Simulation summary

- orthorhombic LaYO3 in Pnma, (110) surface: r²SCAN surface energy per unit area 1.32 J m-2
- BaAg2F4 in #88, (001)-oriented surface: r²SCAN surface energy per unit area 0.41 J m-2
- Ca5Si2N6 in #15, (11-2)-oriented surface: r²SCAN surface energy per unit area 1.12 J m-2
- TbTiO3F in #12, (201)-oriented surface: r²SCAN surface energy per unit area 0.80 J m-2
- PrAg2Sn2 in #139, (001)-oriented surface: r2SCAN+rVV10 surface energy per unit area 0.89 J m-2
- Y3ScO6 in R-3, (21-34) surface: r²SCAN surface energy per unit area 1.36 J m-2
- CoPdSn4 in P4/mmm, (101) surface: r²SCAN surface energy per unit area 0.65 J m-2
- Sr4LaTi5O15 in #12, (40-1)-oriented surface: r2SCAN+rVV10 surface energy per unit area 1.52 J m-2
- L12 TaRh3 in Pm-3m, (211) surface: r²SCAN surface energy per unit area 2.94 J m-2
- keithconnite (Pd20Te7), (0001)-oriented surface: r2SCAN+rVV10 surface energy per unit area 1.15 J m-2
- Nb3Pd in #223, (221)-oriented surface: r²SCAN surface energy per unit area 2.51 J m-2
- Mn2Fe3 in #15, (22-1)-oriented surface: r²SCAN (remark: perhaps lowered by a distortion) surface energy per unit area 1.84 J m-2
- MgTe in F-43m, (100) surface: r2SCAN+rVV10 surface energy per unit area 0.64 J m-2
- CsRb2LuTe3 in #12, (22-1)-oriented surface: r²SCAN surface energy per unit area 0.20 J m-2
- Lu2ZnS4 in Pnma, (011) surface: r²SCAN surface energy per unit area 0.77 J m-2
- Pb2YSbO6 in #15, (112)-oriented surface: r²SCAN surface energy per unit area 1.02 J m-2
- Ti3P-type Nb3Si in P42/n, (130) surface: r²SCAN surface energy per unit area 2.45 J m-2
- SrRh12B6 in #166, (10-11)-oriented surface: r²SCAN surface energy per unit area 2.11 J m-2
- alpha-GeSe in Pnma, (100) surface: r2SCAN+D4 surface energy per unit area 0.22 J m-2
- Zr2Co12P7 in #174, (12-31)-oriented surface: r²SCAN surface energy per unit area 1.95 J m-2
- Sc6Mg2N in #225, (311)-oriented surface: r²SCAN surface energy per unit area 1.47 J m-2
- CsDyO2 in #194, (0001)-oriented surface, another termination: r²SCAN (remark: may be polar) surface energy per unit area 1.79 J m-2
- NbGeH in #187, (10-11)-oriented surface: r²SCAN surface energy per unit area 1.96 J m-2
- ZrNb2Pd9 in #139, (112)-oriented surface: r²SCAN surface energy per unit area 2.11 J m-2